Relaxed structures from a DFT study of an As dangling bond (backed by one As, one Ga and one In) near the interface of Al2O3 on As-terminated In0.5Ga0.5As(001)

They can include metastable forms and reference structures, such as a clean host or a free molecule. Learned potentials proposed many of the starting structures, and made any amorphous part.

A reaction's end (Al58As56Ga24H4In24O81, charge -1, net moment 1 μB), relaxed in HSE06:
247
Lattice="11.849 0 0 0 11.7451 0 -0.5169 -0.4714 31.2563" pbc="T T T"
As 0.945 0.749 0.222
As 7.948 2.086 0.223
As 4.152 4.716 0.189
As 8.122 7.744 0.266
As 10.653 4.825 0.387
H 5.251 5.748 0.389
As 0.659 6.494 0.481
As 3.465 9.343 0.628
As 9.599 9.693 0.649
In 11.806 2.756 1.567
In 5.79 8.722 1.557
Ga 2.659 11.468 1.604
Ga 8.522 0.005 1.743
In 5.721 2.939 1.677
Ga 2.625 5.713 1.886
Ga 9.01 5.927 1.856
In 11.694 8.6 1.883
As 4.119 1.299 3.017
As 10.089 1.381 3.108
As 7.386 4.406 3.112
As 4.192 7.184 3.174
As 7.251 10.172 3.207
As 1.418 4.118 3.293
As 1.395 10.124 3.301
As 10.145 7.273 3.513
Ga 8.693 2.821 4.588
Ga 2.848 2.717 4.681
In 5.716 5.712 4.696
Ga 2.812 8.626 4.682
In 11.589 11.608 4.674
In 5.662 11.656 4.655
In 11.727 5.638 4.789
Ga 8.652 8.742 4.772
As 1.42 1.283 6.132
As 7.326 1.35 6.094
As 4.179 4.191 6.169
As 10.036 4.215 6.167
As 1.464 7.167 6.184
As 7.285 7.218 6.169
As 4.137 10.135 6.151
As 10.044 10.169 6.209
Ga 8.672 -0.103 7.629
In 11.68 2.761 7.622
Ga 2.804 5.675 7.635
Ga 8.681 5.74 7.614
In 11.67 8.642 7.625
Ga 2.762 11.568 7.637
In 5.766 2.758 7.665
In 5.721 8.686 7.671
As 4.151 1.278 9.109
As 10.071 1.315 9.093
As 1.414 4.234 9.102
As 7.331 4.281 9.104
As 4.146 7.154 9.098
As 10.061 7.184 9.094
As 1.401 10.109 9.108
As 7.332 10.165 9.115
Ga 8.722 2.813 10.543
In 5.743 -0.154 10.64
In 11.657 -0.158 10.583
Ga 2.784 2.752 10.576
In 5.727 5.719 10.619
In 11.634 5.686 10.574
Ga 2.752 8.592 10.563
Ga 8.714 8.69 10.581
As 1.395 1.314 12.048
As 7.363 1.393 12.03
As 1.357 7.15 12.04
As 7.357 7.196 12.036
As 4.154 10.024 12.006
As 4.138 4.211 12.068
As 10.089 4.19 12.07
As 10.095 10.136 12.08
Ga 2.76 11.488 13.419
Ga 8.768 -0.024 13.501
Ga 2.682 5.633 13.509
Ga 8.725 5.707 13.484
In -0.161 2.761 13.62
In 5.795 2.816 13.588
In -0.189 8.624 13.583
In 5.752 8.612 13.56
As 4.117 1.232 14.812
As 7.322 10.295 14.843
As 4.078 7.074 14.903
As 9.998 7.15 15.002
As 1.433 10.115 14.985
As 1.354 4.249 15.143
As 7.326 4.402 15.073
As 10.141 1.319 15.163
Ga 8.636 8.833 16.293
In 5.599 -0.192 16.402
Ga 2.736 2.53 16.401
Ga 2.861 8.63 16.414
Ga 8.738 2.947 16.484
In 5.511 5.682 16.598
In -0.139 5.942 16.641
In -0.142 11.445 16.688
H 11.276 8.483 17.318
As 6.545 7.957 17.523
H 8.434 0.319 17.712
As 7.336 1.364 17.745
As 2.089 0.582 17.788
As 4.554 3.458 17.753
As 10.341 9.531 17.923
As 4.699 9.605 17.889
As 1.678 7.221 18.052
As 10.008 4.547 18.222
Al 2.993 3.957 19.422
O 9.555 -0.181 19.768
O 1.374 4.584 19.758
O 6.878 5.897 19.823
Al -0.199 3.728 19.86
Al 6.925 7.843 19.909
O -0.019 1.951 19.979
Al 8.634 5.71 19.964
Al 1.566 1.061 20.093
Al 7.471 1.732 20.171
O 6.94 9.607 20.198
O 4.493 0.364 20.313
O 8.768 7.481 20.408
Al 10.383 1.077 20.52
O 9.122 2.363 20.528
O 3.814 5.186 20.507
Al 8.312 10.674 20.515
Al 5.593 10.809 20.563
Al 4.51 1.978 20.742
O 2.75 2.509 20.68
O 6.112 2.795 20.698
O 7.09 0.165 20.925
Al 5.461 5.757 20.856
Al 2.092 5.928 20.891
O 5.459 7.517 21.09
O 1.134 -0.102 21.306
O 2.638 7.551 21.438
O 11.14 3.867 21.6
O 8.742 4.973 21.601
O 0.366 6.426 21.559
Al 9.845 8.261 21.648
O -0.312 8.908 21.855
O 9.134 9.891 21.876
Al 9.33 3.344 22.02
Al 4.151 8.327 22.005
O 4.726 10.047 21.999
O 10.498 0.764 22.291
Al 6.187 3.343 22.444
O 2.006 4.823 22.416
O 6.239 5.143 22.393
Al 1.084 7.862 22.385
Al 0.638 10.412 22.376
O 4.427 2.682 22.486
O 7.795 2.567 22.65
Al 2.713 3.247 22.636
Al 0.221 5.014 22.586
Al 7.924 5.917 22.902
O 9.271 7.187 22.98
O 1.91 9.416 23.053
Al 9.733 10.876 23.213
Al 11.431 1.894 23.302
O 1.249 2.495 23.27
Al 4.788 10.998 23.554
O 10.094 3.008 23.676
O 4.11 7.749 23.721
O 5.887 0.765 23.751
O 11.398 10.745 23.826
O 8.461 0.035 24.01
Al 7.468 1.497 24.01
O 3.534 0.537 24.095
O 1.243 7.293 24.082
O 7.087 7.06 24.236
O 6.121 3.174 24.306
O -0.389 5.179 24.286
Al 4.627 1.973 24.402
O 8.325 4.88 24.37
O 6.119 10.02 24.355
Al 2.58 8.58 24.546
O 9.038 9.45 24.524
O 3.228 3.333 24.584
Al 8.806 7.729 24.614
Al 5.392 7.204 24.78
O 3.76 9.995 24.84
Al 9.971 4.313 24.874
Al 7.698 10.457 24.939
O 0.014 1.43 24.967
Al 6.684 4.66 25.078
Al 1.558 2.437 25.158
O 5.117 5.5 25.258
Al 0.836 6.069 25.307
Al -0.112 -0.241 25.378
Al 3.021 -0.266 25.648
O 7.899 1.687 25.799
Al 3.606 4.63 25.785
O 2.498 5.928 25.937
O 1.359 10.776 25.94
O 9.578 6.997 25.952
Al 5.304 9.868 25.971
O 4.937 2.002 26.24
O 1.004 3.728 26.204
O 2.465 1.339 26.252
O 5.324 8.112 26.311
O 2.227 8.462 26.303
O 9.869 3.48 26.431
O 10.351 0.091 26.473
Al 9.523 1.698 26.588
O 7.097 10.271 26.578
Al 6.552 2.365 26.732
O 6.826 4.125 26.731
O 0.314 6.71 26.893
O 4.409 11.134 26.864
Al 10.612 7.56 27.221
O 11.151 9.265 27.255
Al 1.142 9.578 27.328
O 3.51 3.875 27.436
Al 3.505 2.055 27.508
Al 2.159 7.01 27.451
Al 1.121 3.677 27.945
Al 5.212 7.638 28.041
Al 10.633 10.846 27.966
O 3.838 6.55 28.248
Al 7.685 10.043 28.238
Al 9.699 3.735 28.282
Al 6.762 4.867 28.328
O 6.896 2.046 28.399
O 9.374 1.963 28.356
O 6.592 6.599 28.419
O 8.385 8.492 28.391
O 0.468 11.138 28.377
O 1.852 2.144 28.591
O 1.786 8.468 28.642
Al 4.752 11.24 28.624
O 11.364 4.122 28.651
O 8.469 4.936 28.743
O 1.693 5.299 28.693
O 9.049 11.141 28.683
O 10.35 6.777 28.814
O 4.711 9.178 28.774
O 4.453 1.359 28.879
Al 3.618 4.908 28.956
O 6.547 11.2 28.991
Al 8.443 6.881 29.084
Al 7.997 0.831 29.176
O 5.431 4.117 29.197
O 2.986 11.057 29.183
Al 1.559 0.476 29.335
Al -0.075 5.746 29.319
Al 3.068 9.293 29.574
Al 5.671 2.374 29.673
H 9.49 9.441 30.475
